Simulation summary

r2SCAN+rVV10 predicts that B1 MgO in which 2 Mg atoms are replaced by Sc and 2 O atoms by N, in 16 formula units (lowest arrangement found, stress-free, space group Fmmm) (remark: not checked against measurements) has a CBM N fraction of 0.06.